{"formula": "clean (111) surface of iridium", "case": "Sn atom (bonded to 4 N, and to 2 Ir of the surface) of intact adsorbed Sn(NMe2)4, areal coverage of 0.98 per square nanometer", "xc": "RPBE ΔSCF on r2SCAN+rVV10 geometries", "remark": "not checked against measurements; partly dissociated, with a bond stretched by over 18%; at best metastable, as a reacted form is lower", "core-level Sn 3d5/2 binding-energy shift (relative to Sn bonded to 4 N in gaseous Sn(NMe2)4, after adding the adsorbate-free surface's work function) [eV]": -0.93}
{"formula": "Si₀.₅Ge₀.₅(100)-2×1 with 1 ML of H (one on every dimer atom)", "case": "Sn atom (in C6H18N3Sn; bonded to 3 N, and to Ge of the surface) of reacted Sn(NMe2)4 (split into C6H18N3Sn (on Ge) and C2H6N (on Si)), areal coverage of 0.82 per square nanometer", "xc": "HSE06 ΔSCF on r2SCAN+rVV10 geometries", "remark": "not checked against measurements; one random arrangement of the alloy; other products may be lower", "core-level Sn 3d5/2 binding-energy shift (relative to Sn bonded to 4 N in gaseous Sn(NMe2)4) [eV]": -1.19}
{"formula": "bare (110) face of NiAl", "case": "Sn atom (in ClSn; bonded to Cl, and to Ni of the surface) of reacted SnCl4 (split into Cl3Sn (on Al and Ni) and Cl (on Al and Ni)), areal coverage of 1.08 per square nanometer", "xc": "RPBE ΔSCF on r2SCAN+rVV10 geometries", "remark": "not checked against measurements; other products may be lower", "ΔBE(Sn 3d5/2) vs. Sn bonded to 4 Cl in gas-phase SnCl₄, after adding the work function Φ of the adsorbate-free surface [eV]": -4.45}
{"formula": "Mo(110) with half a monolayer of O adsorbed at three-fold hollows in a (2×1) pattern", "case": "Sn atom (bonded to 4 N, and to 2 O of the surface) of intact adsorbed Sn(NMe2)4, areal coverage of 0.89 per square nanometer", "xc": "r2SCAN ΔSCF on r2SCAN+rVV10 geometries", "remark": "not checked against measurements", "core-level Sn 3d5/2 binding-energy shift (relative to Sn bonded to 4 N in gaseous Sn(NMe2)4, after adding the adsorbate-free surface's work function) [eV]": -0.19, "initial-state part of the Sn 3d5/2 shift (relative to Sn bonded to 4 N in gaseous Sn(NMe2)4, after adding the adsorbate-free surface's work function) [eV]": 1.67, "final-state (screening) part of the Sn 3d5/2 shift (relative to Sn bonded to 4 N in gaseous Sn(NMe2)4, after adding the adsorbate-free surface's work function) [eV]": -1.86}
{"formula": "pristine NiSi(010) in the Pnma setting with b as the smallest lattice parameter", "case": "Sn atom (bonded to 4 Cl, and to Si of the surface) of intact adsorbed SnCl4, areal coverage of 0.89 per square nanometer", "xc": "r2SCAN ΔSCF on r2SCAN+rVV10 geometries", "remark": "not checked against measurements; the thin slab distorts; the surface is metastable, as it has a lower form; partly dissociated, with a bond stretched by over 18%; at best metastable, as a reacted form is lower", "ΔBE(Sn 3d5/2) vs. Sn bonded to 4 Cl in gas-phase SnCl₄, after adding the work function Φ of the adsorbate-free surface [eV]": -3.75, "tin 3d5/2 chemical shift (initial-state part, relative to tin bonded to 4 Cl in SnCl₄ vapour, after adding the work function of the surface without adsorbates) [eV]": -0.94, "core-hole relaxation component of the tin 3d5/2 binding energy shift relative to Sn bonded to 4 Cl in an isolated SnCl₄ molecule, vacuum-aligned by adding the work function of the adsorbate-free slab [eV]": -2.81}
{"formula": "clean (111) surface of copper", "case": "Sn atom (bonded to 3 Cu of the surface) of reacted SnI4 (split into I2Sn (on Cu) and 2 × I (on Cu)), areal coverage of 1.14 per square nanometer", "xc": "RPBE ΔSCF on r2SCAN+rVV10 geometries", "remark": "not checked against measurements; other products may be lower", "ΔBE(Sn 3d5/2) vs. Sn bonded to 4 I in gas-phase SnI₄, after adding the work function Φ of the adsorbate-free surface [eV]": -3.35}
{"formula": "Ru(0001), with a quarter layer of O in hcp hollows (2×2)", "case": "Sn atom (bonded to O of the surface) of reacted SnCl4 (split into Cl3Sn (on O and Ru) and Cl (on Ru)), coverage 0.99 per nm²", "xc": "r2SCAN ΔSCF on r2SCAN+rVV10 geometries", "remark": "not checked against measurements; other products may be lower", "ΔBE(Sn 3d5/2) vs. Sn bonded to 4 Cl in gas-phase SnCl₄, after adding the work function Φ of the adsorbate-free surface [eV]": -3.14, "tin 3d5/2 chemical shift (initial-state part, relative to tin bonded to 4 Cl in SnCl₄ vapour, after adding the work function of the surface without adsorbates) [eV]": -0.72, "core-hole relaxation component of the tin 3d5/2 binding energy shift relative to Sn bonded to 4 Cl in an isolated SnCl₄ molecule, vacuum-aligned by adding the work function of the adsorbate-free slab [eV]": -2.42}
{"formula": "α-cristobalite SiO2(101) with 4.9 single silanols per nm²", "case": "Sn atom (in C4H14N3Sn; bonded to 3 N, and to O of the surface) of the adsorbed product of the step O-Sn(NMe2)3* + NH3 → O-Sn(NH2)(NMe2)2* + HNMe2 (earlier: Sn(NMe2)4 binds at O-H and loses NMe2 as HNMe2), coverage 0.61 per nm²", "xc": "HSE06 ΔSCF on r2SCAN+rVV10 geometries", "remark": "not checked against measurements; the product may have lower forms", "core-level Sn 3d5/2 binding-energy shift (relative to Sn bonded to 4 N in gaseous Sn(NMe2)4) [eV]": 1.25}
{"formula": "hydroxylated monoclinic HfO₂(1̄11) surface (2.3 terminal OH/nm², 2.3 bridging OH/nm²)", "case": "Sn atom (in C8H25N4Sn; bonded to 4 N, and to 2 O of the surface) of reacted Sn(NMe2)4 (turned into C8H25N4Sn (with H from the slab, on Hf and O)), areal coverage of 0.76 per square nanometer", "xc": "r2SCAN ΔSCF on r2SCAN+rVV10 geometries", "remark": "not checked against measurements; other products may be lower", "core-level Sn 3d5/2 binding-energy shift (relative to Sn bonded to 4 N in gaseous Sn(NMe2)4) [eV]": 0.47, "initial-state part of the Sn 3d5/2 shift (relative to Sn bonded to 4 N in gaseous Sn(NMe2)4) [eV]": 1.54, "final-state (screening) part of the Sn 3d5/2 shift (relative to Sn bonded to 4 N in gaseous Sn(NMe2)4) [eV]": -1.07}
{"formula": "pristine (110) facet of rutile-type SnO₂", "case": "surface Sn atom (bonded to 5 O, and to Cl of the adsorbate; 1.3 Å below the adsorbate-free surface's top heavy atom) beside the adsorbed product of the step HfCl4 → HfCl3* + Cl*, areal coverage of 0.78 per square nanometer", "xc": "HSE06 ΔSCF on r2SCAN+rVV10 geometries", "remark": "its lab check passed, but had no case like this; the product may have lower forms", "Sn 3d5/2 binding energy shift relative to the substrate peak [eV]": 0.20}
{"formula": "CoSi₂(111) without adsorbates, its outer trilayer consisting of one Co plane between two Si planes", "case": "Sn atom (in C6H18N3Sn; bonded to 3 N, and to Co and 2 Si of the surface) of reacted Sn(NMe2)4 (split into C6H18N3Sn (on Co and Si) and C2H6N (on Si)), areal coverage of 0.91 per square nanometer", "xc": "r2SCAN ΔSCF on r2SCAN+rVV10 geometries", "remark": "not checked against measurements; other products may be lower", "core-level Sn 3d5/2 binding-energy shift (relative to Sn bonded to 4 N in gaseous Sn(NMe2)4, after adding the adsorbate-free surface's work function) [eV]": -0.11, "initial-state part of the Sn 3d5/2 shift (relative to Sn bonded to 4 N in gaseous Sn(NMe2)4, after adding the adsorbate-free surface's work function) [eV]": 2.38, "final-state (screening) part of the Sn 3d5/2 shift (relative to Sn bonded to 4 N in gaseous Sn(NMe2)4, after adding the adsorbate-free surface's work function) [eV]": -2.49}
{"formula": "bare W(110)", "case": "Sn atom (in C4H12N2Sn; bonded to 2 N, and to 4 W of the surface) of reacted Sn(NMe2)4 (split into C4H12N2Sn (on W) and 2 × C2H6N (on W)), coverage 0.88 per nm²", "xc": "PBEsol ΔSCF on r2SCAN+rVV10 geometries", "remark": "not checked against measurements; other products may be lower", "core-level Sn 3d5/2 binding-energy shift (relative to Sn bonded to 4 N in gaseous Sn(NMe2)4, after adding the adsorbate-free surface's work function) [eV]": -1.25}